* triclinic GeSiN2O [P1, No. 1], P1-type order, 62% pairs of dissimilar atoms: HSE06 (remark: doubtful: it includes the strain energy of another functional's geometry) E − E(Cm ordering) -5.251 meV per atom
* triclinic Ge2Sb2Te5 [P-1, No. 2], P-1-type order, 61% pairs of dissimilar atoms: r2SCAN+rVV10 (remark: doubtful: it includes the strain energy of another functional's geometry) E − E(Cm ordering) 2.835 meV per atom
* SnGe2Te3 [P1], P1 order with 56% unlike pairs: PBEsol E − E(Cm ordering) 0.601 meV per atom
* tetragonal ordered Sn0.625Ge0.375O [P4mm, No. 99], P4mm-type order, 50% pairs of dissimilar atoms: SevenNet-l3i5 (machine-learned potential) (remark: doubtful: it includes the strain energy of another functional's geometry) E − E(Cm ordering) 2.548 meV per atom